[PBEsol] ordered Cd0.5Zn0.5S in P3m1, No. 156, Cd-site Ag (Ag_{Cd}), site fraction 1/9 (remark: doubtful): net magnetic moment of the simulation cell (spin only) = 0.499 μB, maximum spin magnetic moment on a single atom = 0.086 μB
[optB86b-vdW] ordered Sn0.5Si0.5C in P3m1, No. 156, neutral Sn vacancy defect (v_{Sn}) (site 2 of 2), 32-atom supercell (remark: doubtful: the moment doesn't fit the electron count, so bands are partly filled on this k-mesh): net magnetic moment of the simulation cell (spin only) = 0.686 μB, maximum spin magnetic moment on a single atom = 0.233 μB
[r2SCAN] ZnK4As2 in R-3m, No. 166, Zn-site Au (Au_{Zn}), site fraction 1/4: net magnetic moment of the simulation cell (spin only) = 1 μB, maximum spin magnetic moment on a single atom = 0.158 μB
[PBE] Nb3TaAl4O16 in Immm, No. 71, Al-site Ge (Ge_{Al}) (site 1 of 2), site fraction 1/4: net magnetic moment of the simulation cell (spin only) = 0.972 μB, maximum spin magnetic moment on a single atom = 0.489 μB